DFT results

B6As in R-3m by MS2 → me* 0.33 m0
CdMnSe2 in Cm, under biaxial strain of -0.8% in the (001) plane by DFT-PBEsol → me* 0.16 m0
C4H6Cl10Si4 in P-1, at 4 GPa by DFT (LDA) → me* 1.39 m0
BeSnZnSe3 in P3m1 by DFT-r2SCAN (remark: doubtful: it relaxed to a cell whose proportions differ from the given one's by over 8%) → me* 0.50 m0
BeAg2HfS4 in I-42m by vdW-DF3-opt2 (remark: doubtful) → me* 3.37 m0
AuRhO2 in R-3m, shear strain of +5.4% between the [1-100] and [0001] directions by DFT-PBEsol (remark: doubtful: the gap is so narrow that the bands may be inverted) → me* 0.50 m0
Cs2KRbMg2Cd2Sb4 in Fmm2 by DFT-PBEsol (remark: doubtful: the gap is so narrow that the bands may be inverted) → me* 0.14 m0
C18H8N4O2 in C2/m, +2% uniaxial deformation along [100], cell otherwise fixed by rVV10 (remark: doubtful) → me* 1.32 m0